Simulation summary

| Compound | Symmetry | System | Method | Remark | Result |
|---|---|---|---|---|---|
| Sr2TaNbN2O4 | P4bm | - | HSE | - | volumetric mass density 6.771 g cm⁻³; mean nearest-neighbour distance 2.050 Å; length of lattice vector a 5.571 Å; lattice constant c 8.551 Å |
| CaCu2O3 | Pmmn | (001)-plane biaxial strain: +1% | MACE-MPA-0 (machine-learned potential) | - | strain-induced change in total energy 1.377 meV/atom; direction-averaged in-plane stress σip (positive for tension) 1.732 GPa |
| Mn4Ir3PtSn4 | P-43m | spins up-up-down-down | optPBE-vdW | - | maximum local spin moment 3.612 μ_B |
| ordered In0.5Al0.25Ga0.25S | C2 | C2 ordering, 100% unlike pairs | r²SCAN | - | average volume per atom 24.7 A^3/atom |
| Ru2RhNi2Ga5 | R-3m | +0.5% uniaxial strain along [0001] | GGA-PBEsol | - | average volume per atom 12.9 A^3/atom |
| HfMoNbS6 | R3 | - | rVV10 | not the ground state | C44 14.77 GPa; maximum local spin moment 0.896 μ_B |
| Ge6WZr2 | C222 | - | HSE | - | average volume per atom 16.8 A^3/atom |
| N4TiWZr2 | C2/m | - | GGA-PBEsol | - | average volume per atom 10.6 A^3/atom |
| Bi2MoO6 | I-42m | - | rMS-RPBEl | doubtful | hole conductivity effective mass (directional harmonic mean) 3.717 m₀ |
| YCu2GeP | I4mm | - | r²SCAN | - | D(E) averaged from about 0.2 eV below to about 0.2 eV above EF 0.426 states/eV per atom |
| As3CsMg2Pb2 | Pmmm | - | PET-MAD-S 1.6 (machine-learned potential) | - | enthalpy of formation -0.36 eV atom⁻¹ |
| m-hafnium dioxide | - | (001)-plane biaxial strain: -1.5% | GGA-PBEsol | - | strain-induced change in total energy 7.347 meV/atom; direction-averaged in-plane stress σip (positive for tension) -6.813 GPa |